Computed values

Task: estimate the PBEsol result for KTl2NbSe4 (I-42m) (remark: without LO-TO splitting).
Answer: ω_max(Γ) 311 1/cm

Task: estimate the r2SCAN result for β1-trinickel silicide (+6.75% [110]/[001] shear strain) (remark: without LO-TO splitting).
Answer: ω_max(Γ) 360 1/cm

Task: estimate the PBEsol result for Mn2CoZn (P4mm) (biaxial ε_∥ = -0.75%, (100) plane) (remark: doubtful; without LO-TO splitting).
Answer: ω_max(Γ) 275 1/cm

Task: estimate the PBEsol result for Ni6InSb (P-6m2) (remark: without LO-TO splitting).
Answer: ω_max(Γ) 272 1/cm

Task: estimate the PET-OMat-S (machine-learned potential) result for TiNb2Si2C5 (R3m) (in the unit cell of HfNb2Si2C5) (remark: without LO-TO splitting).
Answer: ω_max(Γ) 722 1/cm

Task: estimate the PET-OMat-S+D3(BJ) (machine-learned potential) result for ordered GaMo0.5W0.5O4F (P-4m2) (-1.6% axial strain in the [100] direction) (remark: without LO-TO splitting).
Answer: ω_max(Γ) 973 1/cm

Q: What does PBEsol give for LaPtSi2 (R-3m) (remark: without LO-TO splitting)?
A: The ω_max(Γ) is 316 1/cm.

Q: What does PBEsol give for CaZn4Se4Te (Imm2) (remark: without LO-TO splitting)?
A: The ω_max(Γ) is 273 1/cm.

Q: What does PET-OMat-S (machine-learned potential) give for V2Rh (Fd-3m) (remark: without LO-TO splitting)?
A: The ω_max(Γ) is 437 1/cm.

Task: estimate the PBEsol result for Cu2NiSiO4 (P2/m) (remark: without LO-TO splitting).
Answer: ω_max(Γ) 770 1/cm

Task: estimate the r2SCAN result for MoSi2-type Au2Al (+1.6% axial strain in the [110] direction) (remark: without LO-TO splitting).
Answer: ω_max(Γ) 202 1/cm

Q: What does PBEsol give for NiPtCu8 (P4/m) (biaxial ε_∥ = +1.6%, (001) plane) (remark: without LO-TO splitting)?
A: The ω_max(Γ) is 256 1/cm.

Q: What does PBEsol give for ordered Sn0.5Si0.5O2 (P2/c) (remark: without LO-TO splitting)?
A: The ω_max(Γ) is 825 1/cm.

Q: What does HSE06 give for Co2In2Ge (P-3m1) (remark: without LO-TO splitting)?
A: The ω_max(Γ) is 240 1/cm.

Task: estimate the HISS result for NiAs-type TiSe (P63/mmc) (-1% biaxial strain in the (11-20) plane) (remark: without LO-TO splitting).
Answer: ω_max(Γ) 302 1/cm

Q: What does MACE-MPA-0 (machine-learned potential) give for Ti2Ag (I4/mmm) (-1% axial strain in the [100] direction) (remark: without LO-TO splitting)?
A: The ω_max(Γ) is 283 1/cm.

Task: estimate the PET-OMAD-S (machine-learned potential) result for CsGeSbCl6 (P312) (remark: without LO-TO splitting).
Answer: ω_max(Γ) 239 1/cm

Task: estimate the PBEsol+D3(BJ) result for RbLiH2Cl4 (I422) (remark: without LO-TO splitting).
Answer: ω_max(Γ) 1242 1/cm

Task: estimate the r2SCAN+rVV10 result for TiWS2Te2 (P-6m2) (+1% uniaxial strain along [11-20]) (remark: without LO-TO splitting).
Answer: ω_max(Γ) 368 1/cm

Q: What does r2SCAN give for Ru2Al3 (I4/mmm) (+2.25% shear strain between [100] and [001]) (remark: without LO-TO splitting)?
A: The ω_max(Γ) is 418 1/cm.

Q: What does SevenNet-0 (machine-learned potential) give for SrPb3Ga4O10 (P1) (remark: without LO-TO splitting)?
A: The ω_max(Γ) is 709 1/cm.

Task: estimate the r2SCAN+rVV10 result for WPt2S6 (C2/m) (remark: without LO-TO splitting).
Answer: ω_max(Γ) 355 1/cm

Task: estimate the PBEsol result for LuScIn4S8 (C2/m) (biaxial ε_∥ = -3%, (010) plane) (remark: without LO-TO splitting).
Answer: ω_max(Γ) 307 1/cm

Q: What does r2SCAN give for Ba2Ag2Al (Immm) (in the unit cell of Sr2Ag2Al) (remark: without LO-TO splitting)?
A: The ω_max(Γ) is 244 1/cm.